Simulation summary

When Si3P4 in P63/m (at 1 GPa) is calculated with PBE+D3(BJ), the cell volume per atom is 21.1 Å^3/atom.